DFT results

crystal; symmetry; system; theory; remark; result; measured
Sn3GeS3Se5; P3m1, trigonal; niobium-for-tin substitution (Nb_Sn) (site 2 of 3), 1 out of 12; HSE06 hybrid DFT; -; "calculated maximum gap around the Fermi energy 0.603 eV; calculated energy gap between occupied and unoccupied states 0.000 eV"; -
rock-salt ZnO; Fm-3m; -; r2SCAN meta-GGA; -; cell length a 4.278 Å; a = 4.28 Å (NaCl type)
Zn8S4Se3Te; P3m1, trigonal; -; DFT (PBEsol); -; "calculated maximum gap around the Fermi energy 0.210 eV; calculated energy gap between occupied and unoccupied states 0.210 eV"; -
K2HfH6; P-62m, hexagonal; -; DFT (PBEsol); -; "c13 12.25 GPa; c33 123.4 GPa; c44 18.89 GPa; Hill-averaged Poisson ratio 0.238; longitudinal wave velocity of the polycrystalline aggregate 4.286 km/s; aggregate shear-wave velocity V_S 2.511 km/s"; -
NiPd3Cu2Sn2; Pmmm; -; MACE-MPA-0 (machine-learned potential); -; "modulus of rigidity (Hill average) 46.60 GPa; aggregate Young's modulus Y (VRH) 124.6 GPa; highest Γ-point phonon frequency of the simulation cell 193.3 1/cm; alloy formation enthalpy from the Pmmm parent compounds Pd2CuSn and Ni2CuSn 14.30 meV atom⁻¹; Hill-averaged Poisson ratio 0.337; longitudinal wave velocity of the polycrystalline aggregate 4.339 km/s"; -
(010)-oriented Sc7Co2Se2 surface; Imm2, orthorhombic; slab thickness = 13.8 Å; optPBE-vdW; -; electron work function 3.91 eV; -
Li4CuNBr2; Immm, orthorhombic; -; r2SCAN meta-GGA; -; "cell length a 3.675 Å; lattice parameter b 6.278 Å; unit cell dimension c 11.93 Å; D_calc 3.198 g/cm³; mean NN distance 2.114 Å; shortest nearest-neighbor distance 1.838 Å"; -
RbKOsO2F4; Cm, monoclinic; -; DFT-LDA; -; electron band mass 3.93 m_0; -
Y4AsSe3; Pm-3m, cubic; tellurium-for-selenium substitution (Te_Se), 1 out of 12; HSE06 hybrid DFT; -; ΔE_sub 1.16 eV; -
A15 V3Sb; -; arsenic-for-antimony substitution (As_Sb), 1 out of 8; HSE06 hybrid DFT; -; N(E) within ~0.4 eV of E_F 0.352 states/eV per atom; -
Hf5Ta2C7; C2/m, monoclinic; nitrogen-for-carbon substitution (N_C) (site 4 of 4), 1 out of 21; HSE06 hybrid DFT; -; ΔE_sub -1.78 eV; -
(100)-oriented YPt2Cu2 surface; I4/mmm, tetragonal; slab thickness = 3.7 Å; DFT (PBEsol); -; electron work function 4.25 eV; -
Ba2Au5As3; P-4m2, tetragonal; -; HSE06 hybrid DFT; -; N(E) within ~0.4 eV of E_F 0.261 states/eV per atom; -
K3ScCl6; R-3, rhombohedral; neutral scandium-on-potassium antisite (Sc_K) (site 1 of 2), supercell of 30 atoms; r2SCAN meta-GGA; -; "calculated maximum gap around the Fermi energy 3.937 eV; calculated energy gap between occupied and unoccupied states 0.000 eV"; -
V3FeMn2Ge2N2; Fmm2, orthorhombic; -; DFT (PBEsol); doubtful; "D_calc 7.329 g/cm³; mean NN distance 2.004 Å; cell length a 7.500 Å; lattice parameter b 7.673 Å; unit cell dimension c 7.746 Å; mean bond length at the Fe site for 2-fold coordination 1.850 Å"; -
RbCl2; I4/mmm; F substituting for Cl (6-fold site), 1 in 20; DFT-LDA; doubtful: it includes the strain energy of another functional's geometry; ΔE_sub -1.25 eV; -